Simulation summary

W<sub>2</sub>AlN in P6<sub>3</sub>/mmc, (10-10) surface, film 4.9 angstroms in thickness by GGA-PBE → mean nearest-neighbor separation 2.238 Å, distance between the top and bottom atomic planes of the slab 5.075 Å, min. internuclear distance 2.052 Å
ferroelectric orthorhombic ZrO<sub>2</sub> by GGA-PBE (remark: doubtful: it includes the strain energy of another functional's geometry) → E<sub>form</sub> -3.4 eV atom⁻¹; vs experiment: ZrO2 (baddeleyite, P21/c): formation enthalpy = -258.2 kcal/mol